First-principles data

crystal	case	theory	result
hydroxylated (101) surface of α-cristobalite SiO$_{2}$ with 4.9 single silanol groups nm⁻²	etch step (*NH)2(*O)SiF + HF(g) + H2O(g) → (*NH)(*O)SiF2···*NH2 + H2O(g) (HF adding across the Si-N back bond, with H2O as the proton's relay; NH in place of two of the site's O neighbours), simulation cell with a 1.63 nm² cross-section parallel to the surface	r2SCAN+rVV10	r(Si-F) at the TS, bond formed 1.95 Å; r(O-H) at the TS, bond formed 1.09 Å; r(N-H) at the TS, bond formed 1.62 Å; fluorine-hydrogen distance in the transition-state geometry, for the bond that breaks 1.29 Å; oxygen-hydrogen distance in the transition-state geometry, for the bond that breaks 1.05 Å; lower bound on the imaginary frequency of the transition state 293 cm-1
dimerized Si(100)-(2×1) with one terminal Si-Cl bond per dimer atom	etch step (*Si)2(*SiCl)Si• + COF2(g) → (*Si)2(*SiCl)SiF + COF(g) (the dangling bond taking F from COF2), computational cell spanning 1.18 nm² in the surface plane	r2SCAN+rVV10	Si-F distance at the transition state (a bond that the reaction forms) 1.99 Å; fluorine–carbon separation in the transition state for the bond that breaks 1.63 Å; lower bound on the imaginary frequency of the transition state 707 cm-1